Computed values

Compound; System; Method; Remark; Result
a-SiO2 with 4.1 OH/nm²; "etch step (*O)SiF3 + HF(g) + HF(g) → *OH + HF(g) + SiF4(g) (HF breaking the last Si-O back bond, with a second HF as the proton's relay; once the site has reacted with 2 HF), at a site where one Si atom starts bonded to F at 1.57, F at 1.57, F at 1.57, O at 1.59 Å, 1.45 nm² cell"; transition-state theory on ωB97M-V//r²SCAN+rVV10 with a CCSD(T) cluster correction; "r2SCAN+rVV10 missed its lab check on barriers; a higher saddle may lie on the way; a lower path may exist; one patch of a glass that a learned potential made; one site of one small amorphous model; the surface is metastable, as it has a lower form"; "log10 k (k in s⁻¹) at 25 °C, starting from the adsorbed state -12.2; log10 k (k in s⁻¹) at 250 °C, starting from the adsorbed state -2.0; log10 k (k in s⁻¹) at 600 °C, starting from the adsorbed state 3.4"
H-terminated Si(100)-(2×1) with one H per dimer atom; reaction Si-H* + InMe3 → Si-InMe2* + CH4 (ligand exchange on a hydrogen-ended surface), 1.18 nm² cell; transition-state theory on r²SCAN+rVV10; not checked against measurements; "log10 k (s⁻¹) for barrier crossing from the adsorbed state, 300 °C 3.4; log10 k (s⁻¹) for barrier crossing from the adsorbed state, 400 °C 4.8"
Si(110) surface with its remaining dangling bonds terminated by H; reaction SiHCl3(g) → SiHCl2* + Cl* (dissociative adsorption) at two bonded surface atoms (bare Ge and bare Ge), 1.25 nm² cell; transition-state theory on HSE06-D3(BJ)//r²SCAN+rVV10 with a ωB97M-V cluster correction; r2SCAN+rVV10 missed its lab check on barriers; "log10 k (s⁻¹) for barrier crossing from the adsorbed state, 800 °C 9.3; log10 k (s⁻¹) for barrier crossing from the adsorbed state, 1000 °C 9.7"
Ge(100)-(2×1):Cl with one Cl on each dimer atom; "etch step (*Ge)2GeCl2 + Cl(g) → (*Ge)GeCl3 + *Ge• (Cl• breaking the Ge-Ge back bond; once the site has reacted with 1 Cl2), 1.28 nm² cell"; transition-state theory on rev-vdW-DF2//r²SCAN+rVV10; "r2SCAN+rVV10 missed its lab check on barriers; includes the strain of a crowded layer; semilocal DFT tends to lower or remove radicals' barriers; the path was followed in a higher electronic state"; "log10 k (k in s⁻¹) at 25 °C, starting from the adsorbed state 10.2; log10 k (k in s⁻¹) at 250 °C, starting from the adsorbed state 10.8; log10 k (k in s⁻¹) at 600 °C, starting from the adsorbed state 11.1"
β2 phase of the otherwise clean GaAs(001)-(2×4) surface; reaction CH3* + H* → CH4(g) (recombinative desorption) at a threefold atom at the trench's edge and the dimer atom that it bears (Ga-CH3 and As-H), 2.55 nm² cell; transition-state theory on r²SCAN+rVV10; "this method missed its lab check on barriers; a higher saddle may lie on the way; the surface rearranged as it relaxed"; "log k (base 10, s⁻¹), 400 °C 0.7; log k (base 10, s⁻¹), 550 °C 3.0; log k (base 10, s⁻¹), 700 °C 4.6"
β-Si3N4(0001) surface with 6.0 NH2/nm² and 6.0 NH/nm²; reaction N-H* + GaMe3 → N-GaMe2* + CH4 (first ligand exchange), 1.50 nm² cell; transition-state theory on ωB97M-V//r²SCAN+rVV10 with a CCSD(T) cluster correction; r2SCAN+rVV10 missed its lab check on barriers; log10 k (s⁻¹) for barrier crossing from the adsorbed state, 400 °C 1.7